DFT results

GGA-PBE gives Hf2N6Nb3W [P3m1] an a of 3.011 angstrom and a c-axis length of 16.77 angstrom.